Crystal & Theory & Remark & Result \\
\hline
phosphorus diffusion along the Σ5 (210)[001] symmetric tilt grain boundary in fcc rhodium & r2SCAN & this method missed its lab check & [001] diffusion activation energy, migration plus any defect formation 1.35 eV; [12̄0] diffusion activation energy, migration plus any defect formation 1.65 eV; minimum activation energy over directions, referenced to bulk diffusion -0.72 eV; Qgb,min − Q_bulk + E_seg -2.61 eV \\
Mn GB diffusion, Σ5 (001) twist boundary in fcc Cu & r2SCAN & this method missed its lab check; may depend on the cell's width & [1̄30] diffusion activation energy, migration plus any defect formation 1.01 eV; minimum activation energy over directions, referenced to bulk diffusion -0.97 eV; Qgb,min − Q_bulk + E_seg -1.22 eV \\